lateral Ge diffusion within the coincidence-lattice interface of Rh(111) on Ti-terminated TiN(111), lattices matched 16:13 by surface cells, in-plane rotation 13.9°, TiN lattice strained to fit by -0.4% and -0.4% | RPBE (remark: the same calculation in r2SCAN missed its lab check; an idealized interface; metastable, as the host can rebuild around the defect) | E(Ge_Rh + V_Rh pair) − E(most stable Ge state there): 1.20 eV